DFT results

Compound  Symmetry  System  Functional  Remark  Result  expt.
[Si(OH)4](aq) + H4SiO4(aq) = [Si(H3SiO4)(OH)3](aq) + H2O  -  ligand, in any protonation state: silicate  ωB97M-V/SMD//B3LYP-D4 with 12 explicit outer waters  not checked against measurements, and ωB97M-V/SMD's mean absolute error on binding constants is 1.8 log units; a structure keeps a stray imaginary mode  logarithm of the equilibrium constant (log_10 K) at 25 °C 1.0; ΔG° of reaction at 25 °C -6.0 kJ mol⁻¹  -
monoclinic ordered Sc0.125Al0.875N  Cm  La replacing Al (La_Al), ordered-alloy cell, site 2a, N coordination number 4, mean interatomic distance to these N atoms 1.91 Å  DD-RSH-CAM  -  nearest-neighbour distance dNN of La (neighbour: N), charge -1 2.29 Å; Δr(La) from the lattice site, q = -1 0.14 Å  -
AlB2-type niobium diboride  P6/mmm  -  r2SCAN+rVV10//rev-vdW-DF2  not checked against measurements  enthalpy of formation -0.77 eV atom⁻¹  formation enthalpy = -246.9 kJ/mol, or -0.853 eV/atom (hexagonal)
cubic boron phosphide  -  -  r2SCAN + Boltzmann transport (3- and 4-phonon and isotope scattering)  only informally compared with measurements  200 K lattice thermal conductivity 940 W/(m·K); 300 K lattice thermal conductivity 473 W/(m·K); 400 K lattice thermal conductivity 312 W/(m·K); 600 K lattice thermal conductivity 186 W/(m·K)  thermal conductivity = 540 W/(m K)
reaction Ni(iPr-amd)* → Ni* + iPr-amd* on Si-terminated NiSi2(111)  -  iPr-amd: N,N'-diisopropylacetamidinate  RPBE//rev-vdW-DF2  this method puts whole depositions too far uphill  ΔE of reaction with adsorbates at infinite separation 0.57 eV  -
gas-phase reaction Pd(dmap)2 → Pd(dmap) + dmap  -  dmap: 1-dimethylamino-2-propoxo  CCSD(T)//PBE0-D3(BJ)  not checked against measurements  bond dissociation enthalpy at 298 K 447.6 kJ mol⁻¹  -
adsorbate-free Rh (111) facet  -  Si atom (in Cl2Si; bonded to 2 Cl, and to 3 Rh of the surface; one of 2 alike) of reacted Si2Cl6 (split into 2 × Cl2Si (on Rh) and 2 × Cl (on Rh)), areal coverage of 1.01 per square nanometer  RPBE ΔSCF on r2SCAN+rVV10 geometries  its lab check passed, but had no case like this; other products may be lower  EB(Si 2p3/2) (EF = 0, calibrated to one experimental line) 100.52 eV  -
AsH3 adsorbed on Si(100)-(2×1), with one F on each dimer atom  -  coverage 0.85 per nm², intact  RPBE-D3//r2SCAN+rVV10  not checked against measurements  E_slab+ads − E_slab − E_ads,free -0.17 eV  -
gas-phase reaction ScF3 → ScF2 + F  -  -  ωB97M-V//PBE0-D3(BJ)  not checked against measurements  bond dissociation enthalpy at 298 K 656.5 kJ mol⁻¹; ΔG (298 K, 1 bar) 616 kJ mol⁻¹; ΔG (500 K, 1 bar) 587 kJ mol⁻¹; ΔG (700 K, 1 bar) 559 kJ mol⁻¹  -
vapor-phase As(OH) splitting into one arsenic atom and OH  -  -  B2GP-PLYP-D3(BJ)//ωB97X-D3(BJ)  not checked against measurements  bond dissociation energy at 0 K 3.20 eV  -
gaseous Co(OH)2  -  name: dihydroxocobalt  ωB97X-D3(BJ)  -  distance from central Co to ligand O 1.756 Å; angle between two Co–O bonds 180 deg  -
cubic hafnium nitride  Fm-3m  diffusion of interstitial Ti  PBEsol on r2SCAN geometries  not checked against measurements  Em (3D) 0.68 eV; solution energy at the highest saddle point, relative to bulk Ti 9.84 eV  -
B20 cobalt monosilicide  P2_13  monocrystalline, zero surface specularity, mean over crystallographic orientations  RPBE + a Boltzmann size-effect model  not checked against measurements; its bulk resistivity comes from a calculation that missed its lab check; leaves out conduction by topological surface states  resistivity of a 5 nm wide square wire at 295 K 319 uOhm cm; resistivity of a 10 nm wide square wire at 295 K 205 uOhm cm; resistivity of a 20 nm wide square wire at 295 K 142 uOhm cm; resistivity of a 50 nm wide square wire at 295 K 99.8 uOhm cm  -
slab model of the orthorhombic Pca21 HfO2 (011) surface (free-standing, 8 cation layers)  -  polar c axis, coverage of 2 H2O per 37 Å² on each face  r2SCAN+rVV10  not checked against measurements  mean M–(μ_3-O) bond distance on the face with positive bound charge 2.11 Å; average Bader charge of O_3c on the P+ surface -1.31 e; mean metal–OH distance for OH bonded to 1 metal atom at the positive polar face 2.07 Å; ⟨q_Bader⟩ for OH coordinated by 1 cation on the positive polar face -0.70 e; mean distance from OH to its 2 neighboring cations at the surface with positive polarization charge 2.19 Å; avg. Bader partial charge of OH (bound to 2 cations, positive polar surface) -0.71 e  -
HBr/C49-TiSi2(021) (Si-terminated, a < c < b)  -  -  detailed balance with unit sticking on r2SCAN+rVV10//rev-vdW-DF2  the same calculation in rev-vdW-DF2 missed its lab check on binding energies; some starts fell apart, so it may be short-lived  desorption rate constant at 200 °C, log10(k/s⁻¹) 11.9; desorption rate constant at 300 °C, log10(k/s⁻¹) 12.3; desorption rate constant at 400 °C, log10(k/s⁻¹) 12.6  -
wurtzite AlN with substitutional Ca (8.33% of cations) and substitutional O (8.33% of anions)  -  cell and ions relaxed to zero stress, single Al44Ca4N44O4 SQS cell  DFT (PBEsol)  the same calculation in r2SCAN+rVV10 missed its lab check  basal-plane high-frequency permittivity ε∞,11, 3 ∥ c 4.56; εzz^∞ (z ∥ c) 4.77  -